La5In2Te2 (space group Cmce) by r²SCAN+rVV10 → hyperbolic window width ΔE 0.00 eV, CIELAB chroma C*_ab 12, CIE 1976 lightness (L*) 71, CIELAB a* 0.00, CIELAB b* 12, minimum principal-axis plasma energy ħω_p,min 1.36 eV
Ag2MgGeS4 (space group P-42m) by HSE06 hybrid DFT → calculated direct band gap 1.81 eV
LaMg3Ga2 (space group C2/m), (20-1) surface plane by r2SCAN meta-GGA → workfunction 3.1 eV
Nb3P (space group Pm-3n) by r2SCAN meta-GGA → bulk modulus B 197 GPa